First-principles data

When the etch step NF3(g) → F (on 1 Si) + NF2 (on 1 Si) (NF3 breaking its N-F bond) on adsorbate-free Si(100)-p(2×2), buckled dimers (lateral cell area of 1.18 nm²) is calculated with transition-state theory on rev-vdW-DF2//r2SCAN+rVV10 (remark: not checked against measurements), the log10 of the gas-surface reaction rate per open site in s⁻¹ at 1 Torr and 25 °C, gas phase as the initial state is 4.3, the log10 of the gas-surface reaction rate per open site in s⁻¹ at 1 Torr and 250 °C, gas phase as the initial state is 3.2 and the log10 of the gas-surface reaction rate per open site in s⁻¹ at 1 Torr and 600 °C, gas phase as the initial state is 2.9.
We ran HSE06-D3(BJ)//r2SCAN+rVV10 on the reaction N-Ta(NMe2)4* + NH3 → N-Ta(NH2)(NMe2)3* + HNMe2 (co-reactant's ligand exchange; following N-H* + Ta(NMe2)5 → N-Ta(NMe2)4* + HNMe2; the grafted Ta is bonded to one NH of the surface) on β-Si3N4(0001) with 6.0 NH2 and 6.0 NH per nm² (1.50 nm² cell) (remark: r2SCAN+rVV10 missed its lab check on barriers) and found that its E<sub>a</sub> (relative to the adsorbed state) is 0.97 eV, its ΔE‡ measured from the infinitely separated reactants is 0.64 eV, its E<sub>a</sub>,rev (from adsorbed products) is 0.84 eV and its overall barrier height, largest energy difference between any state and a later, higher one, counting desorption is 0.97 eV.
When an O atom (bonded to 2 In and 2 Ga; 3.29 Å from the defect) at interstitial H (charge -1; as H on metal; nearest metals In at 1.8 Å, In at 2.1 Å, Zn at 2.2 Å, Zn at 2.8 Å and Ga at 3.0 Å) in amorphous mixed oxide of indium, gallium and zinc in the atomic proportions 4:1:1 is calculated with HSE06 on r2SCAN geometries (remark: such values missed their lab check; a learned potential made the glass; the structure isn't a minimum in HSE06; usually not the lowest form at this charge), the nuclear quadrupole coupling constant C_Q of ¹⁷O is -2.68 MHz.
We ran transition-state theory on r2SCAN+rVV10 (no better than guessing on published processes) on the initial uptake of tricarbonyl(2,3-dimethylbutadiene)ruthenium with no inhibitor on amorphous MoO3 with 4.1 OH per nm² (a model of molybdenum's native oxide) versus methylated amorphous SiO2 (a model of SiOCH), with 2.8 Si-CH3 and 1.4 OH per nm² (gas-phase precursor at a pressure of 10 Pa) (remark: this method missed its lab check on sticking probabilities; first steps on ideal surfaces, not a film's selectivity; one patch of a glass that a learned potential made; the limits are for a further step that takes 1 s or no time; the slab may have a lower form; this approach missed its lab check on selectivity; uptake on SiOCH may be too low; uptake on oxidised Mo is rough) and found that its lower-bound log₁₀ uptake-rate ratio, oxidised Mo/SiOCH, at 150 °C is 7.2, its lower-bound log₁₀ uptake-rate ratio, oxidised Mo/SiOCH, at 250 °C is 5.5, its lower-bound log₁₀ uptake-rate ratio, oxidised Mo/SiOCH, at 350 °C is 4.9, its upper limit of the base-10 logarithm of the uptake rate on oxidised molybdenum relative to SiOCH at 150 °C is 10.5, its upper limit of the base-10 logarithm of the uptake rate on oxidised molybdenum relative to SiOCH at 250 °C is 10.3 and its upper limit of the base-10 logarithm of the uptake rate on oxidised molybdenum relative to SiOCH at 350 °C is 10.2.
We ran r2SCAN+rVV10 on the reaction Cl* + H* → HCl(g) (recombinative desorption; both atoms leave one Ge atom) with both atoms from the first of two neighbouring top atoms that aren't dimerised (GeH-Cl and GeH-H) on Ge(001)-2×1, otherwise covered with H, at +1.5% in-plane strain (2.64 nm² slab cell) and found that its transition-state interatomic distance of the H–Cl bond made in the reaction is 1.56 Å, its R(Ge-H) in the transition-state geometry, bond broken is 1.72 Å, its R(Ge-Cl) in the transition-state geometry, bond broken is 2.67 Å and its lower bound on ν<sub>imag</sub> at the transition state is 661 cm-1.
When SiMe3F adsorbed on hydroxylated α-Al2O3(0001), with 15.3 bridging OH per nm² (coverage 0.73 per nm², intact) is calculated with rev-vdW-DF2//r2SCAN+rVV10 (remark: not checked against measurements), the electronic adsorption energy ΔE<sub>ads</sub>, exothermic negative is -0.46 eV.
When gaseous RuI3⁻ (quintet, anion of: ruthenium triiodide) is calculated with ωB97X-D3(BJ), the q<sub>Hirshfeld</sub>(Ru) is 0.18 e, the Hirshfeld net atomic charge on each iodine is -0.39 e, the Hirshfeld spin population on the Ru atom is 3.16 and the unpaired spin population on each iodine from Hirshfeld analysis is 0.28.
When the H–Si complex (H<sub>i</sub>–Si<sub>Ga</sub>) in GaN (most stable geometry for each charge state) is calculated with r2SCAN meta-GGA (remark: the pair may not be bound; not checked against measurements), the minimum principal component of the elastic dipole tensor, charge state +2, Fermi level at the valence band maximum (positive for expansion) is 1.7 eV, the intermediate principal double-force moment of the defect (elastic dipole, positive = expansive), charge +2, Fermi level at the top of the valence band is 4.2 eV and the largest principal value of the elastic dipole tensor in charge state +2 with the Fermi level at the VBM (positive for lattice expansion) is 5.9 eV.
When the gas-phase dissociative electron attachment e⁻ + InMe(AsH3) → In(AsH3)⁻ + CH3 is calculated with CCSD(T)//ωB97X-D3(BJ) (remark: not checked against measurements), the thermochemical reaction threshold ΔE(0 K) is 1.88 eV.
We ran r2SCAN+rVV10 on cubic rocksalt (B1) Al<sub>0.67</sub>Sc<sub>0.33</sub>N with 8.33% indium substitution on the cation sublattice (zero pressure, one Al<sub>28</sub>Sc<sub>16</sub>In<sub>4</sub>N<sub>48</sub> SQS) and found that its effective coordination of Al atoms is 5.8, its d<sub>mean</sub>(Al), bond length is 2.080 Å, its effective coordination of Sc atoms is 5.9, its d<sub>mean</sub>(Sc), bond length is 2.176 Å, its effective coordination of In atoms is 5.9 and its d<sub>mean</sub>(In), bond length is 2.218 Å.
We ran scalar-relativistic LDA on the krypton–thallium neutral-atom pair in isolation (ΔE = E<sub>pair</sub> − ΣE_atom, lowest electronic state identified) (remark: not checked against measurements) and found that its V(r = 0.8 Å) is 661.7 eV, its V(r = 0.9 Å) is 408.9 eV and its V(r = 1 Å) is 257.7 eV.
When Ag substituting for Ga (Ag<sub>Ga</sub>) in α-Ga<sub>2</sub>O<sub>3</sub> is calculated with DD-RSH-CAM, the nearest-neighbour Ag–O distance, charge state -1 is 2.07 Å, the displacement of Ag from the lattice site in charge state -1 is 0.10 Å, the nearest-neighbour Ag–O distance, charge state -2 is 2.13 Å and the displacement of Ag from the lattice site in charge state -2 is 0.47 Å.